Computed values

- tetragonal Nb3VW4 (P4/mmm, no. 123): r2SCAN unscreened free-carrier plasma energy ħω_p 7.57 eV, minimum principal-axis bare plasma energy ħω_p,min 6.82 eV, lowest plasmon energy 14.56 eV, −ε′/ε″ (633 nm) 0.16, absorptance averaged over the solar spectrum in the opaque limit 33 %, T_vis of a 10 nm film 19 %
- orthorhombic LaNi5Si2 (Immm, no. 71): r2SCAN unscreened free-carrier plasma energy ħω_p 3.18 eV, minimum principal-axis bare plasma energy ħω_p,min 2.56 eV, lowest plasmon energy 15.52 eV, −ε′/ε″ (633 nm) 0.37, absorptance averaged over the solar spectrum in the opaque limit 39 %, T_vis of a 10 nm film 30 %
- tetragonal LiY4S5 (I4/m, no. 87): r2SCAN unscreened free-carrier plasma energy ħω_p 4.60 eV, minimum principal-axis bare plasma energy ħω_p,min 3.94 eV, lowest plasmon energy 2.43 eV, transparency window width above the plasmon energy 1.52 eV, −ε′/ε″ (633 nm) 1.9, absorptance averaged over the solar spectrum in the opaque limit 40 %
- hexagonal Pd3Au3InAl2 (P-62m, no. 189): r2SCAN unscreened free-carrier plasma energy ħω_p 5.50 eV, minimum principal-axis bare plasma energy ħω_p,min 5.33 eV, −ε′/ε″ (633 nm) 0.46, absorptance averaged over the solar spectrum in the opaque limit 35 %, T_vis of a 10 nm film 28 %, spectral extent of optical hyperbolicity 0.00 eV